Calculated properties

Br5 K2 Mn1 Na1 [Cmc21, no. 36] by r2SCAN+U+rVV10 shifted to the HSE06 gap -> refractive index for 589 nm light polarised parallel to the a-axis 1.76, refractive index along the b axis at 589 nm 1.79, nc(589 nm) 1.78
C14H17F2NO4 [P-1, no. 2] by r2SCAN+rVV10 shifted to the HSE06 gap -> refractive index at 589 nm for light polarized at 52° to b 1.59, principal refractive index at 589 nm (axis inclined 41° to c) 1.62, refractive index at 589 nm for light polarized at 38° to b 1.73